PBE predicts that a neutral Zr vacancy (site 1 of 2) in a sheet of HfZr2TaS8 (24-atom cell, from the pure elements) (remark: doubtful: it includes the strain energy of another functional's geometry) has an energy of formation of 6.60 eV. r2SCAN+D3(BJ) predicts that the neutral I vacancy in bismuth selenide iodide (BiSeI) [Pnma, no. 62] (24-atom host supercell, chemical potentials taken from the elemental phases) has an energy of formation of 2.46 eV.